Simulation summary

MS-PBEl run on Ge5HfN8 (No. 82) (remark: doubtful: the cell and its end members may not have kept one structure) finished: mixing energy relative to Hf3N4 and Ge3N4 in the I-43d structure = 70.00 meV atom⁻¹